Calculated properties

Crystal & Symmetry & System & Method & Remark & Result \\
\hline
Ti$_{2}$NiO$_{5}$(001) surface & Cmcm & 9.8 Å film & HSE06 & - & largest spin moment on one atom 1.724 μB \\
Na3Sn2F6Cl & R-3c & Ca substituting for Na (site 2 of 2), 1 in 6 & r2SCAN+rVV10 & doubtful: it includes the strain energy of another functional's geometry & substitution energy -1.2 eV \\
CuSrF$_{4}$ & I4/mcm & lithium replacing copper, 1 in 4 & r2SCAN & - & calculated widest gap near the Fermi level 3.413 eV; calculated gap between filled and empty levels 0.000 eV \\
Cu$_{5}$Pd$_{4}$ & Immm & neutral copper monovacancy (next to 8 Cu and 4 Pd), 27-atom cell & r2SCAN+D3(BJ) & - & density of states within about 0.4 eV of the Fermi level 0.606 states/eV per atom \\
Ag$_{2}$RhSr$_{4}$ & C2/m & - & HSE12 & - & density of states within about 0.2 eV of the Fermi level 0.480 states/eV per atom \\
VCs$_{2}$F$_{4}$ & I4/mmm & - & r2SCAN+D3(BJ)-ATM & not the ground state & net magnetic moment 0.4 μB per atom \\
Ga$_{2}$HgPo$_{4}$(101) surface & I-42m & 5.5 Å film & HSE06 & - & electron affinity 3.6 eV \\
ordered InSe$_{0.5}$S$_{0.5}$ & - & 2D sheet & PBEsol & doubtful & hole mass (harmonic mean over directions) 3.904 m_e \\
V$_{5}$Ge(100) surface & Cmmm & 8.2 Å film & HSE06 & - & work function 4.9 eV \\
Ir4Ni & I4/m & - & PBEsol & - & volume 13 Å³ per atom \\
P (phosphorus) & Amm2 & neutral vacancy (site 4 of 4), 24-atom cell, from the pure elements & HSE06+D3(BJ) & doubtful: it includes the strain energy of another functional's geometry & formation energy 2.1 eV \\
CdZn$_{2}$Co$_{6}$Si$_{3}$ & Cmmm & - & r2SCAN+rVV10 & - & formation energy -0.2 eV per atom \\
Sn$_{5}$GeSe$_{6}$(010) surface & C2/m & 12.5 Å film & HSE12s & - & electron affinity 3.7 eV \\
ordered Zn$_{0.5}$Hg$_{0.5}$Se & Cm & - & PBEsol & - & mean distance from Zn to its 4 nearest neighbours 2.456 Å \\
Zn3In & Cmcm & - & v2-sregTM & - & density of states within about 0.2 eV of the Fermi level 0.278 states/eV per atom \\
Zn$_{2}$SiF$_{8}$(010) surface & C2/m & 9.7 Å film & PET-MAD-S 1.6 (machine-learned potential) & - & surface energy 0.6 J/m² \\